{"formula": "CaAgGe2", "case": "thin (010)-oriented layer, about 8 Å thick, orientation given in the ordered crystal's axes, with copper in place of the outermost silver", "xc": "DFT (r2SCAN)", "density of states within about 0.2 eV of the Fermi level [states/eV per atom]": 0.496}
{"formula": "cinnabar cadmium telluride", "sg": "P3121", "case": "Cd-site Ni (Ni_Cd), Ni doping level: 16.7%", "xc": "DFT (r2SCAN)", "remark": "doubtful", "net spin moment of the cell [μB]": 1.999, "largest spin moment on one atom [μB]": 1.345}
{"formula": "In6Al2PtO8", "sg": "Fm-3m", "xc": "HISS+SOC", "calculated band gap [eV]": 2.41}
{"formula": "BaRh2Sn(10-10) surface", "sg": "P63/mmc", "case": "11.8 Å thick", "xc": "vdW-DF3-opt2", "work function [eV]": 3.46}